First-principles data

| Compound | Case | Functional | Remark | Result |
|---|---|---|---|---|
| otherwise H-covered AlN(0001) | reaction GaH(g) + NH2* → NH(GaH2)* (insertion in a surface bond) at a surface Al atom, H on three top atoms in four, a neighbouring Al bears H, 1.00 nm² cell | r2SCAN+rVV10 | the surface rearranged as it relaxed | d(Ga–N) at the TS (bond formed) 2.00 angstrom; d(Ga–H) at the TS (bond formed) 1.60 angstrom; d(N–H) at the TS (bond cleaved) 1.65 angstrom; lower bound on ν‡ (imaginary mode, absolute value) 1321 1/cm |
| clean GaN(10-10) surface | etch step (*N)2(*NCl)GaCl → the surface without it + GaCl(g) (GaCl leaving; once the site has reacted with 1 Cl2), simulation box with 0.99 nm² in-plane area | r2SCAN+rVV10 | it's only for a move to another site; the saddle may be that of another motion | Ga-N distance at the transition state (a bond that the reaction breaks, shortest of 3) 2.62 Å; Ga-N distance at the transition state (a bond that the reaction breaks, longest of 3) 5.00 Å |